FeNi2LiAl2 (Pm) was studied in PBE, where its average nearest-neighbor distance around Li (CN = 14) equals 2.684 Å.